Computed values

Within LAK on r2SCAN geometries, β-phase Ga2O3 (C2/m) at a doping level of 3.2×10²¹ cm⁻³ (Se substituting for 5.56% of the O atoms) (periodic charge-neutral dopants, site bordering 3 Ga (1 fourfold-coordinated), lattice of the undoped crystal from r2SCAN, no spin-orbit coupling) (remark: not checked against measurements; the valence band edge is ill-defined) is found to have a computed mean energy of the third-lowest impurity band in the gap (above the valence band edge) of 0.97 eV, a computed bottom of the third-lowest impurity band in the gap (above the valence band edge) of 0.81 eV, a computed top of the third-lowest impurity band in the gap (above the valence band edge) of 1.22 eV, a filling of the third-lowest impurity band in the gap of 100 %, a share on Se of the third-lowest impurity band in the gap of 39 % and a share on Se's neighbors of the third-lowest impurity band in the gap of 8 %.